{"compound": "BeIr₂Gd₂", "space_group": "Immm, #71", "method": "r²SCAN", "n(Gd 5d) per atom summed over filled states": 2.1, "mean energy of the filled gadolinium 5d states measured from the Fermi level [eV]": -2.71, "n(Gd 4f) per atom summed over filled states": 7.1, "mean energy of the filled gadolinium 4f states measured from the Fermi level [eV]": -5.00, "n(Ir 5d) per atom summed over filled states": 8.0, "mean energy of the filled iridium 5d states measured from the Fermi level [eV]": -2.72}
{"compound": "Ni₃CoY₄", "space_group": "Pmm2, #25", "method": "r²SCAN", "n(Y 4d) per atom summed over filled states": 2.1, "mean energy of the filled yttrium 4d states measured from the Fermi level [eV]": -1.95, "n(Co 3d) per atom summed over filled states": 7.8, "mean energy of the filled cobalt 3d states measured from the Fermi level [eV]": -2.15, "n(Ni 3d) per atom summed over filled states": 8.9, "mean energy of the filled nickel 3d states measured from the Fermi level [eV]": -1.92}
{"compound": "La2(SO4)3", "space_group": "C2/c", "method": "r²SCAN", "n(O 2p) per atom summed over filled states": 4.8, "oxygen 2p band centre (filled states only, valence band top at zero) [eV]": -2.67}
{"compound": "Sn₂AgNaBr₆", "space_group": "R3, #146", "method": "r²SCAN+rVV10", "n(Ag 4d) per atom summed over filled states": 9.9, "silver 4d band centre (filled states only, valence band top at zero) [eV]": -2.30, "n(Sn 5s) per atom summed over filled states": 1.9, "tin 5s band centre (filled states only, valence band top at zero) [eV]": -5.23, "n(Sn 5p) per atom summed over filled states": 1.5, "n(Br 4p) per atom summed over filled states": 5.5}
{"compound": "LaPdF6", "space_group": "P-1", "method": "r²SCAN", "n(F 2p) per atom summed over filled states": 5.5, "fluorine 2p band centre (filled states only, valence band top at zero) [eV]": -3.39}
{"compound": "Ga₃Ni₄Si", "space_group": "R3, #146", "method": "r²SCAN", "n(Ni 3d) per atom summed over filled states": 8.9, "mean energy of the filled nickel 3d states measured from the Fermi level [eV]": -2.55, "n(Ga 4s) per atom summed over filled states": 1.1, "mean energy of the filled gallium 4s states measured from the Fermi level [eV]": -7.64, "n(Ga 4p) per atom summed over filled states": 2.4, "mean energy of the filled gallium 4p states measured from the Fermi level [eV]": -4.94}
{"compound": "Rb4CaU3O12", "space_group": "Im-3m", "method": "r²SCAN", "n(O 2p) per atom summed over filled states": 4.7, "oxygen 2p band centre (filled states only, valence band top at zero) [eV]": -1.84}
{"compound": "Tl₃SbSe₃", "space_group": "P2₁3, #198", "method": "r²SCAN+rVV10", "n(Tl 6s) per atom summed over filled states": 1.8, "thallium 6s band centre (filled states only, valence band top at zero) [eV]": -4.64, "n(Tl 6p) per atom summed over filled states": 1.1, "n(Sb 5s) per atom summed over filled states": 1.8, "antimony 5s band centre (filled states only, valence band top at zero) [eV]": -8.67, "n(Sb 5p) per atom summed over filled states": 2.6}
{"compound": "Bi₃Sr₉N₂", "space_group": "P-3m1, #164", "method": "r²SCAN+rVV10", "n(Bi 6s) per atom summed over filled states": 1.9, "mean energy of the filled bismuth 6s states measured from the Fermi level [eV]": -11.49, "n(Bi 6p) per atom summed over filled states": 4.8, "mean energy of the filled bismuth 6p states measured from the Fermi level [eV]": -3.03, "n(N 2p) per atom summed over filled states": 4.9, "mean energy of the filled nitrogen 2p states measured from the Fermi level [eV]": -2.98}
{"compound": "PdRb₃Br₆", "space_group": "P2₁/c, #14", "method": "r²SCAN+rVV10", "n(Rb 4p) per atom summed over filled states": 6.0, "rubidium 4p band centre (filled states only, valence band top at zero) [eV]": -9.96, "n(Pd 4d) per atom summed over filled states": 8.6, "palladium 4d band centre (filled states only, valence band top at zero) [eV]": -3.14, "n(Br 4p) per atom summed over filled states": 5.5, "bromine 4p band centre (filled states only, valence band top at zero) [eV]": -1.91}
{"compound": "GaLi₃K₂O₄", "space_group": "P2₁/c, #14", "method": "r²SCAN", "n(O 2p) per atom summed over filled states": 5.3, "oxygen 2p band centre (filled states only, valence band top at zero) [eV]": -1.16}
{"compound": "ordered Ta₀.₅Nb₀.₅Ni₇", "space_group": "P4/mmm, #123", "method": "r²SCAN", "n(Ta 5d) per atom summed over filled states": 4.1, "mean energy of the filled tantalum 5d states measured from the Fermi level [eV]": -3.65, "n(Nb 4d) per atom summed over filled states": 4.4, "mean energy of the filled niobium 4d states measured from the Fermi level [eV]": -3.61, "n(Ni 3d) per atom summed over filled states": 8.8, "mean energy of the filled nickel 3d states measured from the Fermi level [eV]": -2.24}
{"compound": "Ca2Au3ZnSi4", "space_group": "P-4m2", "method": "r²SCAN", "n(Au 5d) per atom summed over filled states": 9.6, "mean energy of the filled gold 5d states measured from the Fermi level [eV]": -5.83, "n(Zn 3d) per atom summed over filled states": 10, "mean energy of the filled zinc 3d states measured from the Fermi level [eV]": -7.68, "n(Si 3p) per atom summed over filled states": 3.4, "mean energy of the filled silicon 3p states measured from the Fermi level [eV]": -3.55}
{"compound": "Ti11Co4Ga9", "space_group": "Cmmm", "method": "r²SCAN", "n(Ti 3d) per atom summed over filled states": 2.9, "mean energy of the filled titanium 3d states measured from the Fermi level [eV]": -1.90, "n(Co 3d) per atom summed over filled states": 7.8, "mean energy of the filled cobalt 3d states measured from the Fermi level [eV]": -2.44, "n(Ga 4s) per atom summed over filled states": 1.1, "mean energy of the filled gallium 4s states measured from the Fermi level [eV]": -7.13}
{"compound": "CaIn6Ga2", "space_group": "C2/m", "method": "r²SCAN", "n(Ga 4p) per atom summed over filled states": 2.2, "mean energy of the filled gallium 4p states measured from the Fermi level [eV]": -2.99}
{"compound": "Bi₂Au₉Ca", "space_group": "R-3m, #166", "method": "r²SCAN", "n(Au 5d) per atom summed over filled states": 9.8, "mean energy of the filled gold 5d states measured from the Fermi level [eV]": -4.40, "n(Bi 6s) per atom summed over filled states": 2.0, "mean energy of the filled bismuth 6s states measured from the Fermi level [eV]": -10.84, "n(Bi 6p) per atom summed over filled states": 3.3, "mean energy of the filled bismuth 6p states measured from the Fermi level [eV]": -3.14}
{"compound": "Al₂Zn₄Ba₃", "space_group": "C2/m, #12", "method": "r²SCAN", "n(Ba 5p) per atom summed over filled states": 6.0, "mean energy of the filled barium 5p states measured from the Fermi level [eV]": -14.17, "n(Zn 3d) per atom summed over filled states": 10, "mean energy of the filled zinc 3d states measured from the Fermi level [eV]": -7.50, "n(Al 3p) per atom summed over filled states": 3.6, "mean energy of the filled aluminum 3p states measured from the Fermi level [eV]": -2.17}
{"compound": "ZnNi₂Tb₂", "space_group": "Immm, #71", "method": "r²SCAN", "n(Tb 5d) per atom summed over filled states": 2.4, "mean energy of the filled terbium 5d states measured from the Fermi level [eV]": -2.24, "n(Ni 3d) per atom summed over filled states": 8.9, "mean energy of the filled nickel 3d states measured from the Fermi level [eV]": -2.02, "n(Zn 3d) per atom summed over filled states": 9.9, "mean energy of the filled zinc 3d states measured from the Fermi level [eV]": -7.33}
{"compound": "C₁₉H₁₀ClNO₄", "space_group": "Cc, #9", "method": "r²SCAN+rVV10", "n(C 2p) per atom summed over filled states": 2.6, "carbon 2p band centre (filled states only, valence band top at zero) [eV]": -5.52, "n(H 1s) per atom summed over filled states": 0.7, "hydrogen 1s band centre (filled states only, valence band top at zero) [eV]": -6.42, "n(O 2p) per atom summed over filled states": 4.5, "oxygen 2p band centre (filled states only, valence band top at zero) [eV]": -4.20}
{"compound": "K2Li2PaTe4", "space_group": "C2/m", "method": "r²SCAN+rVV10", "n(K 3p) per atom summed over filled states": 6.0, "potassium 3p band centre (filled states only, valence band top at zero) [eV]": -14.57, "n(Pa 6d) per atom summed over filled states": 2.5, "n(Pa 5f) per atom summed over filled states": 1.8, "protactinium 5f band centre (filled states only, valence band top at zero) [eV]": -0.70, "n(Te 5s) per atom summed over filled states": 1.7}
{"compound": "WZrK₂N₄", "space_group": "I-4, #82", "method": "r²SCAN", "n(N 2p) per atom summed over filled states": 4.2, "nitrogen 2p band centre (filled states only, valence band top at zero) [eV]": -1.97}
{"compound": "Rh₂FeMg", "space_group": "P4/mmm, #123", "method": "r²SCAN", "n(Fe 3d) per atom summed over filled states": 6.4, "mean energy of the filled iron 3d states measured from the Fermi level [eV]": -3.56, "n(Rh 4d) per atom summed over filled states": 8.6, "mean energy of the filled rhodium 4d states measured from the Fermi level [eV]": -2.26}
{"compound": "Ni₄DySi", "space_group": "Cmmm, #65", "method": "r²SCAN", "n(Dy 5d) per atom summed over filled states": 2.3, "mean energy of the filled dysprosium 5d states measured from the Fermi level [eV]": -2.98, "n(Ni 3d) per atom summed over filled states": 8.9, "mean energy of the filled nickel 3d states measured from the Fermi level [eV]": -2.07, "n(Si 3p) per atom summed over filled states": 3.1, "mean energy of the filled silicon 3p states measured from the Fermi level [eV]": -4.42}
{"compound": "Au₂Ba₈Ge", "space_group": "Cm, #8", "method": "r²SCAN", "n(Ba 5p) per atom summed over filled states": 6.0, "mean energy of the filled barium 5p states measured from the Fermi level [eV]": -14.53, "n(Au 5d) per atom summed over filled states": 9.8, "mean energy of the filled gold 5d states measured from the Fermi level [eV]": -4.56, "n(Ge 4s) per atom summed over filled states": 1.8, "mean energy of the filled germanium 4s states measured from the Fermi level [eV]": -7.37}
{"compound": "I-WCu₂S₄", "method": "r²SCAN+rVV10", "n(Cu 3d) per atom summed over filled states": 9.6, "copper 3d band centre (filled states only, valence band top at zero) [eV]": -2.47, "n(W 5d) per atom summed over filled states": 4.8, "n(S 3p) per atom summed over filled states": 4.5, "sulfur 3p band centre (filled states only, valence band top at zero) [eV]": -3.36}
{"compound": "Pd₃Se₈", "space_group": "R-3, #148", "method": "r²SCAN", "n(Pd 4d) per atom summed over filled states": 8.9, "mean energy of the filled palladium 4d states measured from the Fermi level [eV]": -3.67, "n(Se 4p) per atom summed over filled states": 4.2, "mean energy of the filled selenium 4p states measured from the Fermi level [eV]": -4.08}
{"compound": "NbZr₃Hf₃N₈", "space_group": "R-3m, #166", "method": "r²SCAN", "n(N 2p) per atom summed over filled states": 4.1, "mean energy of the filled nitrogen 2p states measured from the Fermi level [eV]": -4.94}
{"compound": "V₄CAs₂N", "space_group": "P-3m1, #164", "method": "r²SCAN", "n(As 4p) per atom summed over filled states": 3.6, "mean energy of the filled arsenic 4p states measured from the Fermi level [eV]": -4.12, "n(N 2p) per atom summed over filled states": 4.1, "mean energy of the filled nitrogen 2p states measured from the Fermi level [eV]": -6.21}
{"compound": "FePO₄", "space_group": "Pna2₁, #33", "method": "r²SCAN+U", "n(Fe 3d) per atom summed over filled states": 5.7, "iron 3d band centre (filled states only, valence band top at zero) [eV]": -5.18, "n(P 3p) per atom summed over filled states": 1.0, "phosphorus 3p band centre (filled states only, valence band top at zero) [eV]": -4.93, "n(O 2p) per atom summed over filled states": 5.1, "oxygen 2p band centre (filled states only, valence band top at zero) [eV]": -2.70}
{"compound": "Ag₂Y", "space_group": "Imma, #74", "method": "r²SCAN", "n(Y 4d) per atom summed over filled states": 2.1, "mean energy of the filled yttrium 4d states measured from the Fermi level [eV]": -2.08, "n(Ag 4d) per atom summed over filled states": 9.8, "mean energy of the filled silver 4d states measured from the Fermi level [eV]": -5.16}
{"compound": "Pd₉ZrMg₂", "space_group": "P4/mmm, #123", "method": "r²SCAN", "n(Zr 4d) per atom summed over filled states": 2.8, "mean energy of the filled zirconium 4d states measured from the Fermi level [eV]": -3.05, "n(Pd 4d) per atom summed over filled states": 9.4, "mean energy of the filled palladium 4d states measured from the Fermi level [eV]": -2.65}
{"compound": "GaInRh", "space_group": "P-62m, #189", "method": "r²SCAN", "n(Ga 4s) per atom summed over filled states": 1.1, "mean energy of the filled gallium 4s states measured from the Fermi level [eV]": -6.60, "n(Ga 4p) per atom summed over filled states": 2.0, "mean energy of the filled gallium 4p states measured from the Fermi level [eV]": -3.88}